Calculated properties

Formula	Space group	Method	Bulk resistivity times mean free path along the axis where the product is largest [×10⁻¹⁶ Ω m²]
YIr₂Al₂	P4/nmm	r2SCAN	22.2
Pd₂Ag₃Au₆	C2/m	r2SCAN	13.4
InGaTe	P3m1	r2SCAN+rVV10	20.3
Sc₅Ru₃	P6₃/mcm	r2SCAN	34.5